DFT results

compound	system	functional	remark	result
amorphous InGaZnO4	O atom (bonded to 1 In, 2 Ga and 1 Zn; 3.50 Å from the defect) at interstitial H (charge +1; as a hydroxyl; nearest metals Zn at 2.2 Å, Zn at 2.4 Å, Zn at 2.7 Å, In at 2.7 Å and In at 2.9 Å)	r2SCAN	such values missed their lab check; a learned potential made the glass; the sign means little, as η is near 1	C_Q (e²qQ/h) of ¹⁷O -3.61 MHz; quadrupolar asymmetry parameter ηQ 0.99
amorphous indium gallium zinc oxide with an atomic ratio of In:Ga:Zn = 4:1:1	O atom (bonded to 3 In and 1 Zn; 2.78 Å from the defect) at interstitial H (charge -1; as a hydroxyl; nearest metals Ga at 2.5 Å, Zn at 2.7 Å, In at 2.7 Å, Zn at 3.1 Å and In at 3.2 Å)	HSE06 on r²SCAN geometries	such values missed their lab check; a learned potential made the glass; it may ionize in a larger cell; metals trap two of the electrons, and in HSE06 such forms are almost never as stable as charge +1	C_Q (e²qQ/h) of ¹⁷O 4.05 MHz